crystal, theory, remark, activation barrier from the adsorbed reactant [eV]
the reaction CHCHCHCHC* → CCHCHCHC* + H* on Si-terminated hexagonal MoSi2(10-11), r²SCAN+rVV10//rev-vdW-DF2, the same calculation in rev-vdW-DF2 missed its lab check, 1.93